Calculated properties

At the MS0 level, Mn-site vanadium in Mn$_{3}$Al$_{9}$Si (space group P6$_{3}$/mmc, no. 194) (1 in every 6 substituted) (remark: doubtful: the moment doesn't fit the electron count, so bands are partly filled on this k-mesh) shows a net μ$_{spin}$ per cell of 8.271 Bohr magnetons and a maximum local spin moment of 1.880 Bohr magnetons.
According to DFT-PBEsol, an Au$_{3}$InAl(010) slab (space group P2$_{1}$/m, no. 11) (8.5 Å thin film) has a surface formation energy of 0.91 J/m^2.
At the DFT-r2SCAN level, AgCo$_{4}$MnTe$_{7}$Se (space group R3m, no. 160) shows a magnetic moment per atom of 0.29 μB/atom.
At the DFT (LDA) level, a ZnAlNO(100) slab (space group Pca2$_{1}$, no. 29) (13.7 Å thin film) shows an electron affinity of 4.07 eV.
According to SG4, Ta$_{3}$AlC (space group Cmcm, no. 63) has a density of states within about 0.4 eV of the Fermi energy of 0.383 states/eV per atom.
According to DFT-PBEsol, Sr$_{3}$Ta$_{2}$TiO$_{9}$ (space group P$\bar{3}$m1, no. 164) has a C$_{33}$ of 288.7 GPa, a C$_{44}$ of 120.2 GPa and a ν$_{VRH}$ of 0.278.
According to PBEsol+DMFT, a (10$\bar{1}$0) surface slab of Rb$_{2}$LiCrI$_{6}$ (approximately 14 Å thick, indexed in the unit cell of the ordered structure) has a largest screened d-shell local moment in the paramagnetic phase of 3.333 Bohr magnetons and a largest instantaneous d-electron local moment of 3.518 Bohr magnetons.
According to DFT-HSE06, a BaVF$_{6}$(11$\bar{2}$0) slab (space group R$\bar{3}$m, no. 166) (7.4 Å thin film) has an ionisation energy of 8.30 eV.
According to DFT-r2SCAN, a Fr$_{2}$NbSeBr$_{5}$(100) slab (space group I4mm, no. 107) (3.8 Å thin film) has a surface formation energy of 0.12 J/m^2.
At the BEEF-vdW level, the point defect $\mathrm{Br_{I}}$ (3-fold site) in SrIn$_{2}$I$_{4}$ (space group C2/m, no. 12) (1 in every 20 substituted) shows a theoretical widest band gap in the vicinity of the Fermi level of 2.685 eV and a theoretical occupied-unoccupied gap of 2.685 eV.
According to r2SCAN+rVV10, Rh$_{3}$Sn (space group I4/mmm, no. 139) (remark: doubtful: it includes the strain energy of another functional's geometry) has a formation enthalpy of -0.29 eV/atom.
At the PET-MAD-S 1.6 (machine-learned potential) level, Zr$_{4}$N$_{5}$ (space group C2/m, no. 12) shows a bulk elastic modulus of 206 GPa.
At the DFT-r2SCAN level, Nb$_{2}$WAlC$_{2}$ (space group P6$_{3}$mc, no. 186) shows a density of states within about 0.4 eV of the Fermi energy of 0.383 states/eV per atom.
According to r2SCAN+D3(BJ)-ATM+SOC, the point defect $\mathrm{N_{i}}^{0}$ in Ta$_{2}$W$_{3}$Mo$_{2}$ (space group C2/m, no. 12) (calculated in a cell of 28 atoms) has a density of states within about 0.4 eV of the Fermi energy of 0.478 states/eV per atom.
At the DFT-HSE06 level, the point defect $\mathrm{Sb_{Bi}}$ (site 2 of 2) in LiIrBi$_{2}$O$_{6}$ (space group R3, no. 146) (1 in every 6 substituted) shows a density of states within about 0.4 eV of the Fermi energy of 0.208 states/eV per atom.
At the DFT-HSE06 level, the point defect $\mathrm{Ga_{Cu}}$ in CuO (cupric oxide) (space group P4$_{2}$/mmc, no. 131) (1 in every 16 substituted) shows a density of states within about 0.4 eV of the Fermi energy of 0.379 states/eV per atom.
According to DFT-HSE06, a (10-10) film of SrPtZn (about 12 Å thick (on the ordered crystal's own axes)) has a density of states within about 0.2 eV of the Fermi energy of 0.272 states/eV per atom.
According to DFT (LDA), the point defect $\mathrm{Mg_{Si}}^{0}$ in a sheet of MgSnSi$_{2}$O$_{6}$ (calculated in a cell of 30 atoms) (remark: doubtful) has an electron affinity of 4.58 eV.
According to PET-MAD-S 1.6 (machine-learned potential), MgCd$_{2}$Y$_{3}$Cu$_{3}$ (space group Amm2, no. 38) has a V/N of 20.9 Å^3/atom.
At the DFT-PBEsol level, Ga substituting for B in AlB2-type MgB2 (space group P6/mmm) (1 in 48) shows a substitutional energy of 2.03 eV.
According to DFT-r2SCAN, the point defect $\mathrm{V_{Al}}^{0}$ (next to 4 As) in GaAl$_{3}$PAs$_{3}$ (space group P3m1, no. 156) (32-atom host supercell, chemical potentials taken from the elemental phases) (remark: doubtful) has a formation energy E$_{f}$ of 4.16 eV.
At the OFR2 level, La$_{2}$Ru$_{4}$Al$_{3}$InB$_{2}$ (space group I4mm, no. 107) shows a V/N of 17.0 Å^3/atom.
At the DFT-HSE06 level, the (11-20) surface of MgSc2Pd4Sn (space group R-3m) (6.8 Å film) (remark: doubtful: it includes the strain energy of another functional's geometry) shows a surface formation energy of 1.23 J/m^2.
At the DFT-PBEsol level, the point defect $\mathrm{Ru_{Ti}}$ in TiRh$_{3}$ (space group Pm$\bar{3}$m, no. 221) (1 in every 8 substituted) shows a substitutional energy of 2.51 eV.